Computed values

amorphous HfO₂ with 6.7×10¹⁴ OH/cm², reaction Hf(NMe2)4 → HfC8H24N4(H)* (in which the surface's O-H bond parts, with what it took from the surface in brackets; Hf(NMe2)4 = tetrakis(dimethylamido)hafnium) at a full inhibitor layer of 1-hexyne (bound by BuCCH + OH* → C6H9* + H2O; 5.0 per nm²), 1.19 nm² of surface per supercell | rev-vdW-DF2//r2SCAN+rVV10 (remark: not checked against measurements; a higher saddle may lie on the way; an unconfirmed saddle; one patch of a glass that a learned potential made; the inhibitors move aside, over an unknown barrier) | transition-state energy (relative to the separated reactants): 2.32 eV | activation barrier (from the adsorbed state): 3.01 eV